Calculated properties

Q: What does HSE06 give for Mn substituting for Rh in Sr3YRhO6 (space group R-3c) (1 in 4)?
A: The cell length a is 9.775 angstrom, the c-axis lattice parameter is 11.31 angstrom, the average nearest-neighbor distance at the 6-coordinate dopant site is 2.050 angstrom and the volumetric strain based on volume per atom is 0.216 %.

Task: estimate the r²SCAN result for Cu2HgSnS4 (space group Pmn21).
Answer: cell length a 7.855 angstrom, b-axis length 6.736 angstrom and c-axis lattice parameter 6.450 angstrom

Q: What does r²SCAN give for silver substituting for osmium in Os2B3 (space group P63/mmc) (1 in 16)?
A: The cell length a is 2.940 angstrom, the c-axis lattice parameter is 12.90 angstrom, the average nearest-neighbor distance at the 7-coordinate dopant site is 2.272 angstrom and the volumetric strain based on volume per atom is 1.016 %.

Q: What does r²SCAN give for LaMo2Si2C (space group P4/mmm)?
A: The cell length a is 4.236 angstrom and the c-axis lattice parameter is 5.480 angstrom.

Q: What does HSE06 give for InAl4N4As (space group I-4)?
A: The cell length a is 7.396 angstrom, the c-axis lattice parameter is 4.824 angstrom, the ρ is 4.452 g/cm^3, the average distance from each atom to its closest neighbor is 1.979 angstrom and the As–neighbour distance averaged over the 4 closest atoms is 2.344 angstrom.

Q: What does r²SCAN+rVV10 give for C substituting for P (3-fold site) in AlB2N2P (space group P3m1) (12.5% C)?
A: The cell length a is 2.647 angstrom, the c-axis lattice parameter is 20.34 angstrom, the average nearest-neighbor distance at the 3-coordinate dopant site is 1.493 angstrom and the volumetric strain based on volume per atom is -0.864 %.

Task: estimate the r²SCAN result for zirconium substituting for niobium (site 3 of 3) in CaNb3O8 (space group P1) (1 in 9).
Answer: cell length a 3.931 angstrom, b-axis length 6.857 angstrom, c-axis lattice parameter 6.975 angstrom, average nearest-neighbor distance at the 6-coordinate dopant site 2.116 angstrom and volumetric strain based on volume per atom 0.607 %

Task: estimate the r²SCAN result for Sn5Te6 (space group C2/m).
Answer: cell length a 7.592 angstrom, b-axis length 13.22 angstrom, c-axis lattice parameter 7.664 angstrom, ρ 6.222 g/cm^3, average distance from each atom to its closest neighbor 3.060 angstrom and conventional-cell β 109.4 degrees

Q: What does r²SCAN give for MoPtNi2 (space group I-4m2)?
A: The cell length a is 3.644 angstrom, the c-axis lattice parameter is 7.728 angstrom, the ρ is 13.22 g/cm^3, the average distance from each atom to its closest neighbor is 2.577 angstrom and the shortest interatomic distance d_min is 2.577 angstrom.

Q: What does PBEsol give for hafnium substituting for chromium in rock-salt chromium nitride (space group Fm-3m) (6.25% Hf) (remark: not the ground state)?
A: The cell length a is 4.099 angstrom, the average nearest-neighbor distance at the 6-coordinate dopant site is 2.128 angstrom and the volumetric strain based on volume per atom is 3.484 %.

Task: estimate the r²SCAN result for Hf3GaC (space group Cmcm).
Answer: cell length a 3.363 angstrom, b-axis length 11.35 angstrom and c-axis lattice parameter 8.883 angstrom

Task: estimate the r²SCAN result for Pb3SSeTe (space group C2/m).
Answer: cell length a 14.59 angstrom, b-axis length 4.413 angstrom and c-axis lattice parameter 12.47 angstrom

Task: estimate the PBEsol result for WFe3 (space group Pm-3m).
Answer: cell length a 3.582 angstrom, ρ 12.70 g/cm^3, average distance from each atom to its closest neighbor 2.533 angstrom and shortest interatomic distance d_min 2.533 angstrom

Q: What does PBEsol give for As substituting for Se (site 1 of 8) in TlSbSe2 (space group P1) (1 in 16)?
A: The cell length a is 4.059 angstrom, the b-axis length is 8.970 angstrom, the c-axis lattice parameter is 12.47 angstrom, the average distance from the dopant site to its nearest neighbor is 2.688 angstrom and the volumetric strain based on volume per atom is -0.902 %.

Q: What does r²SCAN give for cesium substituting for potassium in KSrSb (space group P63/mmc) (1 in 16)?
A: The cell length a is 5.847 angstrom, the c-axis lattice parameter is 7.209 angstrom, the average nearest-neighbor distance at the 14-coordinate dopant site is 3.830 angstrom and the volumetric strain based on volume per atom is 0.783 %.

Task: estimate the r²SCAN result for carbon substituting for silicon in epsilon-FeSi-type nickel monosilicide (1 in 16).
Answer: cell length a 4.447 angstrom and volumetric strain based on volume per atom -1.199 %

Task: estimate the r²SCAN result for Sn3Ge13 (space group Cm).
Answer: cell length a 7.157 angstrom, b-axis length 4.125 angstrom and c-axis lattice parameter 27.33 angstrom

Q: What does r²SCAN+D3(BJ) give for antimony substituting for tantalum in tantalum tetrachloride (space group C2/m) (1 in 12)?
A: The cell length a is 11.83 angstrom, the b-axis length is 6.916 angstrom, the c-axis lattice parameter is 8.231 angstrom, the average nearest-neighbor distance at the 6-coordinate dopant site is 2.633 angstrom and the volumetric strain based on volume per atom is 2.272 %.

Task: estimate the r²SCAN+rVV10 result for W2SeTe3 (space group P-3m1).
Answer: cell length a 3.476 angstrom and c-axis lattice parameter 27.92 angstrom

Task: estimate the r²SCAN result for manganese substituting for tungsten in D019 WIr3 (16.7% Mn).
Answer: cell length a 5.499 angstrom, c-axis lattice parameter 4.399 angstrom, average nearest-neighbor distance at the 12-coordinate dopant site 2.750 angstrom and volumetric strain based on volume per atom -0.294 %

Q: What does r²SCAN give for bismuth substituting for tin (site 1 of 2) in Au4Hf2ZrSn4 (space group Fmm2) (1 in 12)?
A: The cell length a is 9.129 angstrom, the b-axis length is 9.120 angstrom, the c-axis lattice parameter is 12.81 angstrom, the average nearest-neighbor distance at the 4-coordinate dopant site is 2.878 angstrom and the volumetric strain based on volume per atom is 0.653 %.

Q: What does r²SCAN give for In substituting for Ga in Mg2Zn3Ga4 (space group Fmmm) (1 in 16)?
A: The cell length a is 5.175 angstrom, the b-axis length is 8.594 angstrom, the c-axis lattice parameter is 14.10 angstrom, the average nearest-neighbor distance at the 13-coordinate dopant site is 3.070 angstrom and the volumetric strain based on volume per atom is 1.407 %.

Q: What does r²SCAN give for In2Ga4AlSb7 (space group Imm2)?
A: The cell length a is 4.425 angstrom, the b-axis length is 31.03 angstrom and the c-axis lattice parameter is 6.248 angstrom.

Task: estimate the r²SCAN+D3(BJ) result for indium substituting for tantalum in 3R-tantalum diselenide (25% In).
Answer: cell length a 3.545 angstrom, c-axis lattice parameter 19.39 angstrom, average nearest-neighbor distance at the 6-coordinate dopant site 2.765 angstrom and volumetric strain based on volume per atom 6.223 %

Task: estimate the r²SCAN result for selenium substituting for bismuth in rhombohedral perovskite BiAlO3 (1 in 8).
Answer: cell length a 5.366 angstrom, c-axis lattice parameter 13.42 angstrom, average nearest-neighbor distance at the 6-coordinate dopant site 2.337 angstrom and volumetric strain based on volume per atom 0.622 %

Q: What does r²SCAN give for aluminum substituting for gallium (site 1 of 3) in Sr2Pd3AuGa4 (space group P-4m2) (1 in 16)?
A: The cell length a is 4.476 angstrom, the c-axis lattice parameter is 10.15 angstrom, the average nearest-neighbor distance at the 4-coordinate dopant site is 2.557 angstrom and the volumetric strain based on volume per atom is -0.006 %.

Task: estimate the r²SCAN result for Ta2MoAlN2 (space group P4/nmm).
Answer: cell length a 3.070 angstrom and c-axis lattice parameter 15.51 angstrom

Task: estimate the r²SCAN result for germanium substituting for indium (site 1 of 2) in Pt12PdIn3 (space group P4/mmm) (1 in 6).
Answer: cell length a 3.990 angstrom, c-axis lattice parameter 15.89 angstrom, average nearest-neighbor distance at the 12-coordinate dopant site 2.800 angstrom and volumetric strain based on volume per atom -0.747 %

Task: estimate the r²SCAN result for Ag3Au (space group Pmmn).
Answer: cell length a 4.779 angstrom, b-axis length 5.802 angstrom, c-axis lattice parameter 5.015 angstrom, ρ 12.43 g/cm^3, average distance from each atom to its closest neighbor 2.882 angstrom and Au–neighbour distance averaged over the 12 closest atoms 2.906 angstrom

Task: estimate the r²SCAN result for Sb substituting for Mg in Mg2CdHgSe4 (space group I-42m) (25% Sb) (remark: doubtful: the cells may differ in a second way, such as a distortion that only some of them made, so their differences needn't come from the stated change).
Answer: cell length a 6.191 angstrom, c-axis lattice parameter 11.96 angstrom, average nearest-neighbor distance at the 4-coordinate dopant site 2.802 angstrom and volumetric strain based on volume per atom 3.277 %

Q: What does PBEsol give for phosphorus substituting for antimony in Au3Sb2 (space group Ibam) (12.5% P)?
A: The cell length a is 6.519 angstrom, the b-axis length is 11.29 angstrom, the c-axis lattice parameter is 5.829 angstrom, the average nearest-neighbor distance at the 7-coordinate dopant site is 2.636 angstrom and the volumetric strain based on volume per atom is -2.438 %.

Task: estimate the r²SCAN result for tin substituting for antimony in BiSbTe (space group Pnma) (1 in 8).
Answer: cell length a 8.521 angstrom, b-axis length 4.275 angstrom, c-axis lattice parameter 11.27 angstrom, average nearest-neighbor distance at the 3-coordinate dopant site 2.964 angstrom and volumetric strain based on volume per atom -1.434 %